Crystal & Symmetry & System & Theory & Remark & Result \\
\hline
CsKO & F$\bar{4}$3m & - & r²SCAN & doubtful: it includes the strain energy of another functional's geometry & formation energy per atom -1.06 eV per atom \\
MnGa2S4 & R3m & - & LDA & - & DOS within ~0.2 eV of E$_{F}$ 0.251 states/eV per atom; DOS spin polarization near E$_{F}$ 11.51 %; largest local magnetic moment (spin contribution) 4.274 Bohr magnetons \\
CoNiSi4 & R-3m & (11-20) surface, 5.7 Å film & PBE & - & surface formation energy 1.57 J m-2 \\
GaAlO$_{3}$ & - & film, in (0001) orientation,, ca. 9 Å thick, outermost gallium exchanged for scandium & BLYP & - & computed E$_{g}$ (direct) 2.477 eV \\
W$_{2}$S$_{3}$Se & P2$_{1}$/m & 2D form, 1L nanosheet & PBE+D3(BJ) & doubtful & VBM depth below vacuum 5.30 eV \\
Zr$_{2}$NbMoC$_{4}$ (010) surface & C2/m & d$_{slab}$ = 4.8 Å & PBE & - & ⟨d$_{NN}$⟩ 2.162 Å; slab thickness between the outermost nuclei 3.257 Å; minimum atomic pair distance r$_{min}$ 2.053 Å \\
Ga2AsSb & Pmc21 & (010) surface, 7.3 Å film & PBE & - & ⟨d$_{NN}$⟩ 2.549 Å; slab thickness between the outermost nuclei 5.433 Å; minimum atomic pair distance r$_{min}$ 2.512 Å \\
ZrTiN$_{2}$ (11$\bar{2}$0) surface & P$\bar{6}$m2 & d$_{slab}$ = 7.6 Å & r²SCAN & - & DOS within ~0.2 eV of E$_{F}$ 0.447 states/eV per atom \\
Hf$_{2}$CN & P2/m & - & SCAN & - & DOS within ~0.4 eV of E$_{F}$ 0.218 states/eV per atom \\
In$_{4}$SbAs$_{3}$ & Cm & - & r²SCAN & - & ρ 5.552 g/cm³; ⟨d$_{NN}$⟩ 2.669 Å; a-axis lattice constant 15.24 Å; b lattice parameter 8.804 Å; c 7.622 Å; cell angle beta (conventional cell) 109.5 deg \\
Fe$_{5}$Si$_{3}$ & P6$_{3}$/mcm & $\mathrm{Co_{Fe}}$ (8-fold site), 1 of 20 replaced & PBEsol & - & a-axis lattice constant 6.614 Å; c 4.624 Å; average of the 8 shortest interatomic distances from the doping site 2.334 Å; change in cell volume per atom -0.109 % \\
B$_{2}$CSe & R3m & 2D form, 2 ML & LAK & - & direction-averaged hole mass m$_{h}$ (harmonic mean) 0.243 mₑ \\
SnGe$_{2}$ (11$\bar{2}$0) surface & P3m1 & slab thickness 8.6 Å, H-passivated & PBEsol & - & computed E$_{g}$ (direct) 0.674 eV \\
titanium monosilicide (TiSi) & Cmmm & (010) facet, d$_{slab}$ = 12.4 Å & PBE & - & DOS within ~0.2 eV of E$_{F}$ 0.673 states/eV per atom \\
MgZn3O4 & Cm & (010) surface, 4.9 Å film & HSE06@PBE & - & VBM depth below vacuum 7.26 eV \\
Mg$_{4}$ZnO$_{5}$ (010) surface & Immm & d$_{slab}$ = 6.3 Å & rigid-ion Morse (force field) & - & surface formation energy 1.09 J m-2 \\